DFT results

An O atom (bonded to 3 In and 1 Zn; 3.03 Å from the defect) at an O vacancy (charge +2; the missing O was bonded to 1 In, 1 Ga and 2 Zn; nearest metals Zn at 2.2 Å, Zn at 2.4 Å, In at 2.4 Å, Ga at 3.0 Å and In at 3.6 Å) in InGaZnO4 (amorphous) was studied in r2SCAN (remark: such values missed their lab check; a learned potential made the glass; includes a lasting rearrangement of the glass; the sign means little, as η is near 1), where its oxygen-17 quadrupolar coupling C_Q equals -1.14 MHz and its electric-field-gradient (EFG) asymmetry η equals 0.98. Pca2₁ HfO2 with 6.25% Co on cation sites, compensated by vacancies on 3.12% of O sites (stress-free, one quasi-random Hf30Co2O62 cell, single domain, axis 1 the long one and 3 along the polarization as counted from fluorite) was studied in r2SCAN (remark: not checked against measurements), where its C44 equals 83 GPa, its C55 equals 75 GPa and its C66 equals 113 GPa. Pca2₁ Hf0.5Zr0.5O2 with 6.25% Ce on the cation sites ((111) film at -3% biaxial strain, one quasi-random Hf15Zr15Ce2O64 cell, single domain, axis 1 the long one and 3 along the polarization as counted from fluorite) was studied in r²SCAN+rVV10, where its e33^clamped-ion equals 0.66 C/m², its ion-relaxation contribution to e33 equals -3.08 C/m² and its frozen-ion elastic constant C33 equals 468 GPa. Within r²SCAN+rVV10, a free-standing (011) film of 4 cation layers cut from polar orthorhombic (Pca21) HfO2 (polar axis c, with 1 × (OH⁻ added on the positive face and H⁺ added on the negative face) per 37 Å² cell) (remark: not checked against measurements) is found to have a cation interlayer distance d_1,2, counted from the positive polar face of 1.340 Å, a cation interlayer distance d_2,3, counted from the positive polar face of 2.046 Å and a cation interlayer distance d_3,4, counted from the positive polar face of 1.538 Å. Within optB88-vdW//rev-vdW-DF2, NH3 adsorbed on Ru(10-15) (remark: the same calculation in rev-vdW-DF2 missed its lab check on binding energies) is found to have a harmonic ΔG_ads at 200 °C, 10 Pa of -0.23 eV, a harmonic ΔG_ads at 300 °C, 10 Pa of -0.01 eV and a harmonic ΔG_ads at 400 °C, 10 Pa of 0.20 eV. The band of the rock of CH3 bonded to C (mixed with the N-C stretch of CH3 bonded to N; C-C stretch of CH3 bonded to C; the 2nd highest in wavenumber of 4 such; one mode per cell) at the reacting site after the step Hf(NEtMe)4 → Hf(NEtMe)3* + NEtMe* on bare α-quartz SiO2(0001), closed by siloxane bridges (1.4 nm² cell) was studied in r²SCAN+rVV10 (remark: such values missed their lab check in r2SCAN+rVV10; the product may have lower forms), where its harmonic vibrational frequency equals 988 cm⁻¹ and its harmonic wavenumber after deuteration (H → D) equals 815 cm⁻¹. the gas-phase dissociative ionization e⁻ + Cu(acac)(N2) → Cu(N2)⁺ + acac + 2 e⁻ (acac: acetylacetonato) was studied in ωB97M-V//ωB97X-D3(BJ) (remark: not checked against measurements), where its 0 K thermochemical limit for the reaction equals 10.74 eV. An O atom (neighbours Zn at 1.99 Å (which has 4 O), In at 2.13 Å (5 O), In at 2.19 Å (7 O), In at 2.37 Å (5 O); 2.57 Å from the defect) at an O vacancy holding two H (charge 0; as two H on metals; the missing O was bonded to 4 In; nearest metals In at 2.1 Å, In at 2.2 Å, In at 2.7 Å, In at 3.0 Å and In at 3.5 Å) in amorphous In-Zn-O with In:Zn = 2:1 was studied in HSE06 ΔSCF on r²SCAN geometries (remark: not checked against measurements; a learned potential made the glass; the structure isn't a minimum in HSE06), where its O 1s XPS binding energy shift vs. the mean over O atoms in the defect-free film equals -0.68 eV. BHN(C(CH3)(NCH3))(CH3) on Rh(111) was studied in r²SCAN+rVV10//rev-vdW-DF2 (remark: the same calculation in rev-vdW-DF2 missed its lab check; some starts fell apart, so it may be short-lived; the slab's lower magnetic state isn't used), where its E_f (vs. BH3(g), NH3(g), CH4(g), H2(g)) equals 0.76 eV. the gas-phase dissociation Ru(EtCp)Et(CO) → Ru(EtCp)Et + CO was studied in r²SCAN-D4//ωB97X-D3(BJ) (remark: not checked against measurements), where its bond strength (BDE, 0 K) equals 2.56 eV. H2O2 adsorbed on Si(100)-(2×1), with one OH and one H on each dimer, and every OH on the same side of the row (coverage 0.85 per nm², reacted: split into 2 × OH (on Si), 1 O-O bond opened) was studied in HSE06-D3//r²SCAN+rVV10 (remark: not checked against measurements; other products may be lower), where its E_ads for reactive adsorption from the gas phase (negative if exothermic) equals -5.96 eV. Within PBEsol, Sb on Si's site in fluorite-type CoSi2 [Fm-3m] (remark: not checked against measurements) is found to have a change in defect formation energy at -1.5% volumetric strain under hydrostatic deformation of 180 meV, a change in defect formation energy at +1.5% volumetric strain under hydrostatic deformation of -174 meV, a strain-induced change in formation energy, (001) biaxial strain of -2% of 212 meV, a strain-induced change in formation energy, (001) biaxial strain of +2% of -160 meV, a change in defect formation energy at -1% strain under uniaxial stress along [100] of 31 meV and a change in defect formation energy at +1% strain under uniaxial stress along [100] of -26 meV. Within ωB97M-V//ωB97X-D3(BJ), the gas-phase dissociative ionization e⁻ + Si(CH2SiMe3)F3 → SiF3 + CH2SiMe3⁺ (rearranged) + 2 e⁻ (remark: not checked against measurements) is found to have a 0 K thermochemical limit for the reaction of 10.84 eV. hexagonal Cu2LiSn [No. 194] (r2SCAN structure) was studied in HSE06, where its Sharvin conductance per unit area through the (0001) plane equals 0.576 ×10¹⁵ S/m², its Sharvin conductance per unit area through the (10-10) plane equals 0.551 ×10¹⁵ S/m², its Sharvin conductance per unit area through the (11-20) plane equals 0.551 ×10¹⁵ S/m² and its Sharvin conductance per unit area through the (10-11) plane equals 0.561 ×10¹⁵ S/m². Within PBEsol on HSE06 geometries, a vacancy of O in monoclinic ZrO2 [P21/c] (charge -1, spin 1/2, on the O site with 4 Zr at a mean 2.21 Å, about C1 symmetry, nucleus: Zr with 7 O at 2.05 to 2.29 Å, 5.81 Å from the atom with the most spin) (remark: hardly checked against measurements for such a metal; the orbital term is left out, and may be large; the isotropic part lacks core polarization) is found to have an axial hyperfine parameter b of ⁹¹Zr (defined by A∥ = a + 2b) of 0.84 MHz. Within r²SCAN with half a core hole, an O atom (of a hydroxyl; neighbours Ga at 1.91 Å (which has 4 O), Zn at 2.00 Å (4 O); H at 0.968 Å; 0.97 Å from the defect) at interstitial H (charge +1; as a hydroxyl; nearest metals Ga at 2.4 Å, Zn at 2.5 Å, Ga at 3.2 Å, In at 3.3 Å and In at 3.6 Å) in amorphous oxide with a metal composition of In:Ga:Zn = 1:1:2 (1 eV broadening, energy scale calibrated to ZnO's measured peak) (remark: not checked against measurements; a learned potential made the glass) is found to have a maximum cross section σ_max of the sole O K-edge absorption peak of 1.58 Mb. Within HSE06 + one-dimensional multiphonon theory, rhodium in an interstitial position (Rh_i) in wurtzite gallium(III) nitride [No. 186] (net spin 0 μB at charge +3 and 1 μB at charge +2) (remark: from an extrapolated curve; other routes probably dominate; depends on where the coupling is taken; such values missed their lab check badly, and real capture can be far faster) is found to have a direct NMP electron capture cross section, 300 K, charge state +3 of 1.2e-20 cm², a direct NMP electron capture cross section, 150 K, charge state +3 of 3e-21 cm², a direct NMP electron capture cross section, 450 K, charge state +3 of 7e-20 cm², an electron capture coefficient Cn at 300 K by direct multiphonon capture, initial charge state +3 of 3e-13 cm³/s and an activation energy of the electron capture cross-section near 300 K, charge state +3 of 0.09 eV. Within LAK on r²SCAN geometries, an In atom (bonded to 6 O; 3.54 Å from the defect) at an O vacancy (charge 0; the missing O was bonded to 1 In and 2 Ga; nearest metals Ga at 2.0 Å, In at 2.0 Å, Ga at 2.7 Å, Ga at 3.2 Å and In at 3.5 Å) in amorphous In-Ga-O with In:Ga = 3:1 (remark: such values missed their lab check, which had only other elements; a learned potential made the glass) is found to have a ¹¹⁵In NMR quadrupolar coupling parameter C_Q of 184 MHz. One CH4 molecule in amorphous phase of Si4O5N2 (at one cell's bottleneck, in a ring of 8 Si, 3 N and 5 O atoms, centred 1.9 Å from the nearest atom of the undisturbed glass, closest contact H to O 2.10 Å, at the transition state) was studied in r²SCAN+rVV10 (remark: a learned potential made the glass), where its ω_harm of the guest (highest mode, fixed host) equals 3450 cm⁻¹, its 2nd highest guest harmonic frequency in the frozen-host approximation equals 3200 cm⁻¹, its ω_harm of the guest (3rd highest mode, fixed host) equals 3140 cm⁻¹, its ω_harm of the guest (4th highest mode, fixed host) equals 3050 cm⁻¹, its ω_harm of the guest (5th highest mode, fixed host) equals 1550 cm⁻¹ and its ω_harm of the guest (6th highest mode, fixed host) equals 1540 cm⁻¹. The reaction BH2* → BH* + H* (decomposition of an adsorbed fragment; the group's H moves to a surface Si atom that is three or more bonds from its site, and its B atom bonds to a surface Si atom that is two bonds from its site) at the two atoms of one dimer (Si-BH2 and Si-H) on otherwise clean Si(001)-2×1, with one P atom in the nearest like top site that isn't bonded to the site (2.36 nm² cell) was studied in RPBE//r²SCAN+rVV10 (remark: r2SCAN+rVV10 missed its lab check on barriers; a bare dimer is flat rather than buckled in some state; its electronic state is in doubt; the surface rearranged as it relaxed), where its Ea equals 1.82 eV and its ΔE‡_rev equals 2.05 eV. hexagonal 2H-MoS2 (P63/mmc) with S sites 2.08% occupied by P (7.7×10²⁰ dopants/cm³) (bulk layered crystal, periodic array of neutral dopants, at the undoped r2SCAN+rVV10 lattice, no spin-orbit coupling) was studied in r²SCAN on r²SCAN+rVV10 geometries (remark: not checked against measurements), where its energy difference between the valence band edge and the Fermi level (Ev − EF) equals 0.353 eV and its CBM position above EF equals 1.309 eV. a two-atom system of uncharged H and I in free space (lowest electronic state found, head-on collision, by centre-of-mass energy) was studied in scalar-relativistic CCSD(T) (remark: not checked against measurements), where its closest-approach distance at 1 eV equals 1.153 Å, its closest-approach distance at 3 eV equals 1.093 Å, its closest-approach distance at 10 eV equals 0.962 Å, its closest-approach distance at 30 eV equals 0.780 Å, its closest-approach distance at 100 eV equals 0.544 Å and its closest-approach distance at 300 eV equals 0.3613 Å. Within rev-vdW-DF2, Ni in place of one Mo atom 1.5 Å below the Si-terminated Mo3Si(110) surface (remark: this method missed its lab check on pure metals) is found to have a Ni-for-Mo replacement energy (reference states: ferromagnetic solid for Ni, elemental solid for Mo) of 0.99 eV and a ΔE_seg (this site minus the equivalent site at 4.1 Å depth) of -0.13 eV. Within ωB97M(2)//PBE0-D3(BJ), the gas-phase reaction WCl3(NH2)3 → WCl3(NH2)2 + NH2 (remark: not checked against measurements) is found to have a bond dissociation enthalpy at 298 K of 223.2 kJ/mol.